Simulation summary

## monoclinic CaAuInGa (C2/m, No. 12), (110) surface plane, 8.2 Å film
HSE06 results
computed band gap E_g: 0.0 eV

## rhombohedral Ba3Pt7Cu2 (R-3m, No. 166)
r2SCAN results
electronic DOS in a window of about ±0.4 eV centered on the Fermi energy: 0.404 states/eV per atom

## Ge4SSe2Te (Pm)
LDA results
computed band gap E_g: 0.8 eV

## AlB2-type ScB2, F substituting for B (FB), 1 in 16
LDA results
electronic DOS in a window of about ±0.4 eV centered on the Fermi energy: 0.300 states/eV per atom

## romarchite (SnO), Lu substituting for Sn (LuSn), 1 in 16
r2SCAN+D3(BJ) results
lattice constant a: 3.782 Å
cell length c: 4.685 Å
mean dopant-site bond length (CN = 4): 2.160 Å
per-atom volume change ΔV/V_0: -2.715 %

## monoclinic Ga2Al4N5As (Cm, No. 8)
r2SCAN results
lattice constant a: 17.23 Å
b-axis length: 3.260 Å
cell length c: 5.266 Å

## monoclinic LiSr2SiO4F (P2_1/m, No. 11), Zn substituting for Li (ZnLi), 1 in 4
B1WC results
computed largest eigenvalue gap in the neighborhood of the Fermi level: 3.268 eV
computed ε(lowest unoccupied) − ε(highest occupied): 1.738 eV
total spin magnetic moment of the cell: 1 Bohr magnetons
highest spin moment of any atom: 0.270 Bohr magnetons

## hexagonal BaNi3Zn2 (P6/mmm, No. 191)
OFR2 results
electronic DOS in a window of about ±0.4 eV centered on the Fermi energy: 0.520 states/eV per atom